Computed values

Crystal, Space group, Functional, Result
CsAcCoO4, #11, r2SCAN+U, Co-site μ_spin magnitude (incl. SOC) 2.93 Bohr magnetons; O-site μ_spin magnitude (incl. SOC) 0.38 Bohr magnetons
Ba2ZnPaS5, Cmc21, r2SCAN+rVV10, Pa-site μ_spin magnitude (incl. SOC) 0.82 Bohr magnetons
Fe6CoPt12, #148, DFT-r2SCAN, Fe-site μ_spin magnitude (incl. SOC) 3.36 Bohr magnetons; Co-site μ_spin magnitude (incl. SOC) 2.25 Bohr magnetons; Pt-site μ_spin magnitude (incl. SOC) 0.38 Bohr magnetons; net μ_spin (SOC) 26.13 μB per formula unit
VAu6Zn, #123, DFT-r2SCAN, V-site μ_spin magnitude (incl. SOC) 2.66 Bohr magnetons